## SiO₂ (amorphous, Si-CH₃ coverage 4.1 nm⁻²), C atom (in a molecule with no bond to the surface; bonded to 3 H and C; 1.5 Å above the adsorbate-free surface's top heavy atom) of intact adsorbed (3-aminopropyl)triethoxysilane, θ = 0.69 nm⁻²
PBEsol ΔSCF on r2SCAN+rVV10 geometries results
remark: not checked against measurements; one small patch, and a learned potential made the glass
core-level C 1s binding-energy shift (relative to C bonded to 3 H and C in gaseous APTES): -0.76 eV

## bare (10-10) face of beta-Si₃N₄, C atom (bonded to 2 O and C, and to Si of the surface) of intact adsorbed acetic acid, θ = 0.76 nm⁻²
r2SCAN ΔSCF on r2SCAN+rVV10 geometries results
remark: not checked against measurements; at best metastable, as a reacted form is lower; a bond of the surface opens
BE(C 1s) − BE(C 1s, C bonded to 2 O and C in AcOH gas): -2.77 eV
initial-state C 1s binding energy shift with respect to C bound to 2 O and another C in gaseous AcOH: -0.44 eV
final-state contribution to the C 1s core-level shift relative to C bonded to 2 O and C in gas-phase AcOH: -2.33 eV

## bare amorphous InGaZnO₄ substrate, C atom (in C2H6N; bonded to 3 H and N; C-N 1.48 Å; one of 2 alike) of the adsorbed product of the step Hf(NMe2)3* → Hf(NMe2)2* + NMe2* (earlier: Hf(NMe2)4 dissociates at its bond to NMe2), θ = 0.86 nm⁻²
PBEsol ΔSCF on r2SCAN+rVV10 geometries results
remark: not checked against measurements; one small patch, and a learned potential made the glass; the product may have lower forms
core-level shift of C 1s, referenced to C bonded to 3 H and N in isolated Hf(NMe2)4, mean of 8 such atoms: 0.55 eV

## zinc blende indium phosphide, carbon-sulfur pair (CP–SP), charge 0, atom: C with 4 In at 2.21 to 2.24 Å, part of the defect
PBEsol ΔSCF on r2SCAN geometries results
remark: such values missed their lab check; one k-point can split like atoms by about 0.3 eV
C 1s XPS chemical shift vs. C on the P site (q = -1): 0.29 eV

## Mo(110), with half a layer of O in threefold hollows (2×1), C atom (bonded to H, 2 C and Ru; one of 4 alike) of intact adsorbed tricarbonyl(1,3-cyclohexadiene)ruthenium, coverage 0.89 per nm²
PBEsol ΔSCF on r2SCAN+rVV10 geometries results
remark: not checked against measurements; a bond of the surface opens
core-level C 1s binding-energy shift (relative to C bonded to H, 2 C and Ru in gaseous Ru(chd)(CO)3, a mean over 4 such atoms, after adding the adsorbate-free surface's work function): -1.28 eV

## Si(100)-(2×1), with one Cl on each dimer atom, C atom (in C4H11O3P; bonded to 2 H, C and P) of reacted BuPO3H2 (bonded to the surface, from which Cl came loose), coverage 0.42 per nm²
PBEsol ΔSCF on r2SCAN+rVV10 geometries results
remark: not checked against measurements; other products may be lower
core-level C 1s binding-energy shift (relative to C bonded to 2 H, C and P in gaseous BuPO3H2): 0.20 eV

## bare C54-TiSi2(001), C atom (in C3H9Si; bonded to 3 H and Si; one of 2 alike) of reacted SiMe3F (split into C3H9Si (on Si and Ti) and F (on Ti)), coverage 0.64 per nm²
RPBE ΔSCF on r2SCAN+rVV10 geometries results
remark: not checked against measurements; the thin slab distorts; the surface is metastable, as it has a lower form; other products may be lower
core-level C 1s binding-energy shift (relative to C bonded to 3 H and Si in gaseous SiMe3F, after adding the adsorbate-free surface's work function): -1.99 eV

## HfO₂(-111) (monoclinic, hydroxylated, 2.3 terminal OH nm⁻² + 2.3 bridging OH nm⁻²), C atom (in C9H16HfN2; bonded to H, 2 C and Hf; one of 5 alike) of the adsorbed product of the step O-Hf(C5H5)(NMe2)2* + O → O-Hf(C5H5)(NMe2)(NMeCH2)* + OH (earlier: HfCp(NMe2)3 binds at O-H and loses NMe2 as HNMe2), θ = 0.76 nm⁻²
PBEsol ΔSCF on r2SCAN+rVV10 geometries results
remark: not checked against measurements; the product may have lower forms
C 1s BE shift from gas-phase CpHf(NMe2)3 (reference atom: C bonded to H, 2 C and Hf): -0.34 eV

## (2×2)-O/Ru(0001) (0.25 ML, hcp hollow), C atom (bonded to 3 H and N) of intact adsorbed HNEtMe, θ = 0.99 nm⁻²
r2SCAN ΔSCF on r2SCAN+rVV10 geometries results
remark: not checked against measurements
core-level C 1s binding-energy shift (relative to C bonded to 3 H and N in gaseous HNEtMe, after adding the adsorbate-free surface's work function): -0.68 eV
initial-state part of the C 1s shift (relative to C bonded to 3 H and N in gaseous HNEtMe, after adding the adsorbate-free surface's work function): 1.52 eV
final-state (screening) part of the C 1s shift (relative to C bonded to 3 H and N in gaseous HNEtMe, after adding the adsorbate-free surface's work function): -2.20 eV

## pristine (101) facet of anatase TiO₂, C atom (in CH3Al; bonded to 3 H and Al) of the adsorbed product of the step AlMe2* → AlMe* + Me* (earlier: AlMe3 monomer dissociates at its bond to Me), θ = 0.86 nm⁻²
HSE06 ΔSCF on r2SCAN+rVV10 geometries results
remark: not checked against measurements; the product may have lower forms
C 1s core-level shift with respect to C bound to 3 H and Al in gaseous TMA: -0.46 eV

## (2×2)-O_fcc/Pt(111) at θ_O = 0.25, C atom (in C9H9O3Ru; bonded to 2 H, C and Ru; C-C 1.43 Å, C-Ru 2.18 Å) of the adsorbed product of the step Ru(dmbd)(CO)3 → C9H9O3Ru* + H* (Ru(dmbd)(CO)3 dissociates at a C-H bond of one of the diene's methyls; dmbd = 2,3-dimethylbutadiene), θ = 0.94 nm⁻²
RPBE ΔSCF on r2SCAN+rVV10 geometries results
remark: not checked against measurements; the program warned about the relaxation's electronic state; the product may have lower forms
core-level C 1s binding-energy shift (relative to C bonded to 2 H, C and Ru in gaseous Ru(dmbd)(CO)3, after adding the adsorbate-free surface's work function): -0.38 eV

## (111) face of TiN with NH filling all positions of the missing next nitrogen layer, C atom (in C4H12NSi; bonded to 2 H, N and C; one of 2 alike) of the adsorbed product of the step N-H* + SiH2(NEt2)2 → N-SiH2(NEt2)* + HNEt2, θ = 1.08 nm⁻²
PBEsol ΔSCF on r2SCAN+rVV10 geometries results
remark: not checked against measurements; an idealized termination; the product may have lower forms; the hole is probably overscreened in this small cell
core-level C 1s binding-energy shift (relative to C bonded to 2 H, N and C in gaseous SiH2(NEt2)2, after adding the adsorbate-free surface's work function): -1.63 eV